DFT results

r2SCAN gives rhombohedral HfTaCuAl₃ (#160) an atomic volume of 16 Å³ per atom.
r2SCAN gives orthorhombic KAsTeO₆ (#74) an atomic volume of 13 Å³ per atom.
r2SCAN+rVV10 gives RuMo2Te4 (P-1) an incompressibility of 47 GPa.
HSE06 gives WPN (P63mc) a theoretical min. direct gap of 1.80 eV, a theoretical SOC-corrected band gap of 1.28 eV, a mass per unit volume of 10.42 g cm⁻³ and an energy relative to the most stable decomposition products of 14 meV per atom.
r2SCAN gives Ta2W17Ir (P4/nmm) a formation energy from the elements of -0.1 eV atom⁻¹.
r2SCAN predicts that orthorhombic Pd₂GeP (#26) has a formation energy from the elements of -0.3 eV atom⁻¹.
r2SCAN gives Fe3CuAl4 (P1) a formation energy from the elements of -0.2 eV atom⁻¹.
r2SCAN predicts that orthorhombic CoRhAs (#62) has a modulus of rigidity of 63 GPa and a Young's modulus of 172 GPa.
r2SCAN predicts that BaRhSb (P213) has a mass per unit volume of 6.87 g cm⁻³, an energy relative to the most stable decomposition products of 13 meV per atom, a cohesion energy of 4.25 eV atom⁻¹ and a total density of states (TDOS) at EF of 0.25 per eV per atom.
r2SCAN+rVV10 predicts that orthorhombic K₃Rh₉In₃Sn₈ (#25) has a particle elongation (Gibbs–Wulff construction) of 1.04, an equilibrium morphology flatness of 4.84, a fractional area of the dominant set of symmetry-equivalent faces on the Wulff polyhedron of 70 %, a weighted surface energy γ̄ (Wulff shape) of 0.30 J/m2, an energy of formation of a 5 nm nanocrystal of -0.275 eV atom⁻¹ and a sphericity Ψ of the equilibrium particle shape of 0.61.
r2SCAN gives orthorhombic Fe₅Al₃ (#65) a mass per unit volume of 5.96 g cm⁻³, an energy relative to the most stable decomposition products of 49 meV per atom, a cohesion energy of 4.45 eV atom⁻¹ and a total density of states (TDOS) at EF of 0.54 per eV per atom.
r2SCAN predicts that monoclinic Sc₅Rh₂ (#15) has a formation energy from the elements of -0.6 eV atom⁻¹.
r2SCAN predicts that Zr3Nb3CN5 (P4mm) has a formation energy from the elements of -1.4 eV atom⁻¹.
r2SCAN gives rhombohedral MgNiInTaO₆ (#146) an incompressibility of 180 GPa.
learned potential, on a structure that it relaxed and DFT didn't predicts that the (0001) surface of Ru3Be (R-3m) has a CO adsorption energy from a machine learning potential (structure relaxed with that potential, not DFT) of -1.68 eV.
r2SCAN predicts that orthorhombic LaY₂S₄ (#63) has a modulus of rigidity of 39 GPa and a Young's modulus of 100 GPa.